Simulation summary

MoFeCuMg in P4mm, (110)-oriented surface, 7.5 Å film / RPBE / density of states within about 0.2 eV of the Fermi level: 0.735 states/eV per atom / spin polarisation near the Fermi level: -26.14 % / largest spin moment on one atom: 2.652 μB
ReRu in R-3m, (11-20)-oriented surface, 9.5 Å film / DFT-PBEsol / density of states within about 0.2 eV of the Fermi level: 1.015 states/eV per atom
moncheite (PtTe2), (11-20)-oriented surface, 6.1 Å film / DFT-PBE / density of states within about 0.2 eV of the Fermi level: 0.522 states/eV per atom
S in Cmmm, (001)-oriented surface, 7.7 Å film / DFT (LDA) / density of states within about 0.2 eV of the Fermi level: 0.468 states/eV per atom
HfSeTe in P3m1, 2D slab, 2 layers / PBE+D3(BJ) / density of states within about 0.2 eV of the Fermi level: 0.202 states/eV per atom
PbSn in Pmma, (100)-oriented surface, 7.1 Å film / DFT-PBEsol / density of states within about 0.2 eV of the Fermi level: 0.459 states/eV per atom
gupeiite (Fe3Si), (110)-oriented surface, 4.0 Å film / DFT-PBE / density of states within about 0.2 eV of the Fermi level: 1.089 states/eV per atom / spin polarisation near the Fermi level: -57.27 % / largest spin moment on one atom: 2.674 μB
Ti in P6/mmm / DFT-PBE / density of states within about 0.2 eV of the Fermi level: 0.977 states/eV per atom / mean Fermi velocity: 2.205 10⁵ m/s
CuBiOTe in P4/nmm / PBE+D3(BJ) (remark: doubtful) / density of states within about 0.2 eV of the Fermi level: 0.073 states/eV per atom
1T-TiSe2 in P-3m1, 2D slab, 4 layers / DFT-PBE / density of states within about 0.2 eV of the Fermi level: 0.304 states/eV per atom
Al3In in I4/mmm, (100) surface, 6.3 Å film / DFT-PBEsol / density of states within about 0.2 eV of the Fermi level: 0.436 states/eV per atom
zeta-Fe2N-type W2C, (010)-oriented surface, 6.0 Å film / DFT (r2SCAN) / density of states within about 0.2 eV of the Fermi level: 0.618 states/eV per atom
Ga in Cmce, (010) surface, 3.9 Å film / r2SCAN+D3(BJ) (remark: doubtful) / density of states within about 0.2 eV of the Fermi level: 0.340 states/eV per atom
AlV in P-6m2, (11-20)-oriented surface, 8.2 Å film / DFT-PBEsol / density of states within about 0.2 eV of the Fermi level: 1.185 states/eV per atom
PtNiGeSi in P21/m, (010)-oriented surface, 7.2 Å film / DFT-PBE / density of states within about 0.2 eV of the Fermi level: 0.559 states/eV per atom
CaF2-type CoSi2, (111)-oriented surface, 12.3 Å film / DFT (LDA) / density of states within about 0.2 eV of the Fermi level: 0.525 states/eV per atom